Calculated properties

crystal & case & theory & COM–sheet midplane separation [Å] & acute angle between the molecule's axis and the sheet's normal [degrees] & atoms-in-molecules (AIM) net charge of the molecule [e] & minimum H(molecule)–S(membrane) separation [Å] & H-H bond length in the molecule [Å] & greatest distance by which a membrane atom is displaced [Å] \\
\hline
single H$_2$ molecule on an intact free-standing monolayer of trigonal-prismatic (1H) MoS$_2$ & in its physisorption well & r2SCAN+rVV10 & 4.67 & 87 & 0.00 & 3.40 & 0.743 & 0.00 \\